DFT results

gaseous BOI⁻, doublet, anion of: iodooxoboron / ωB97X-D3(BJ) / Hirshfeld charge on the B atom: -0.06 e / Hirshfeld charge on the O atom: -0.50 e / Hirshfeld charge on the I atom: -0.45 e / Hirshfeld spin population on the B atom: 0.58 / Hirshfeld spin population on the O atom: 0.06 / Hirshfeld spin population on the I atom: 0.36